Task: estimate the r2SCAN+rVV10 result for the reaction HfCpCl3 → Hf(C5H5)Cl2* + Cl* (HfCpCl3 = trichloro(cyclopentadienyl)hafnium) on bare TiN(100) surface (1.16 nm² of surface per supercell) (remark: this method missed its lab check on barriers).
Answer: activation barrier from the adsorbed state 0.52 eV and transition-state energy relative to the separated reactants -2.12 eV

Task: estimate the HSE06 on r2SCAN geometries result for a Zn atom (bonded to 5 O at 1.93 to 2.50 Å) in a-InGaZnO4 (cooling rate 270 K/ps) (defect-free quenched configuration #2) (remark: such values missed their lab check; a learned potential made the glass).
Answer: C_Q(⁶⁷Zn) 25.5 MHz